Calculated properties

DFT (r2SCAN) gives La3Ru2Ga3 (C2/m) an electrons per atom (filled shells, La 5d) of 2.1, a band centre from the Fermi level (filled shells, La 5d) of -2.13 eV, an electrons per atom (filled shells, La 4f) of 0.2, a band centre from the Fermi level (filled shells, La 4f) of -1.33 eV, an electrons per atom (filled shells, Ru 4d) of 7.4 and a band centre from the Fermi level (filled shells, Ru 4d) of -2.11 eV. DFT (r2SCAN) gives Sc₂InN (R-3m) a mean Bader basin volume (Sc) of 11.0 Å³, a mean Bader basin volume (In) of 31.3 Å³ and a mean Bader basin volume (N) of 15.1 Å³.